First-principles data

Task: estimate the r2SCAN+rVV10 result for NbRhTe4 [Pmn21, No. 31].
Answer: nearest neighbours (Rh–Te) 2.64 Å and nearest neighbours (Nb–Te) 2.65 Å

Task: estimate the r2SCAN+rVV10 result for C12H15NO8S [P21].
Answer: nearest neighbours (C–H) 1.08 Å, nearest neighbours (C–O) 1.22 Å, nearest neighbours (C–N) 1.37 Å and nearest neighbours (O–S) 1.43 Å

Q: What does r2SCAN give for La4CoSn2 [I4/mmm, No. 139]?
A: The nearest neighbours (La–Co) is 2.51 Å and the nearest neighbours (La–Sn) is 3.28 Å.

Q: What does r2SCAN give for LaCrPuO6 [P-31c]?
A: The nearest neighbours (Cr–O) is 1.97 Å, the nearest neighbours (Pu–O) is 2.08 Å and the nearest neighbours (La–O) is 2.45 Å.

Task: estimate the r2SCAN+U result for Rb2UBr4Cl2 [C2/m, No. 12].
Answer: nearest neighbours (U–Cl) 2.59 Å, nearest neighbours (U–Br) 2.80 Å and nearest neighbours (Rb–Cl) 3.38 Å

Q: What does r2SCAN give for Mg2NbRh3 [P4/mmm, No. 123]?
A: The nearest neighbours (Mg–Rh) is 2.66 Å and the nearest neighbours (Nb–Rh) is 2.67 Å.

Q: What does r2SCAN give for BaCo8P4 [I4/m, No. 87]?
A: The nearest neighbours (Co–P) is 2.14 Å and the nearest neighbours (Ba–P) is 3.29 Å.

Task: estimate the r2SCAN result for AlTa4Se8 [F-43m, No. 216].
Answer: nearest neighbours (Al–Se) 2.42 Å and nearest neighbours (Ta–Se) 2.52 Å

Task: estimate the r2SCAN result for Ni5Ir4Ga4 [I4/m, No. 87].
Answer: nearest neighbours (Ni–Ga) 2.44 Å, nearest neighbours (Ni–Ni) 2.47 Å and nearest neighbours (Ir–Ga) 2.58 Å

Q: What does r2SCAN give for Y2Ti3Si4 [P21/c, No. 14]?
A: The nearest neighbours (Si–Si) is 2.49 Å, the nearest neighbours (Ti–Si) is 2.56 Å and the nearest neighbours (Y–Si) is 2.84 Å.

Task: estimate the r2SCAN result for La3ZnGa3 [C2/m].
Answer: nearest neighbours (Ga–Ga) 2.61 Å, nearest neighbours (Zn–Ga) 2.61 Å and nearest neighbours (La–Ga) 3.16 Å

Task: estimate the r2SCAN+rVV10 result for Cs2TlHCl6 [I4mm, No. 107].
Answer: nearest neighbours (H–Cl) 1.30 Å, nearest neighbours (Tl–Cl) 2.50 Å and nearest neighbours (Cs–Cl) 3.62 Å